DFT results

[rev-vdW-DF2] CH3CH* dissociation to CH2CH* + H* at the (321) surface of molybdenum (remark: not checked against measurements): reaction energy at infinite separation of the adsorbed species = -0.84 eV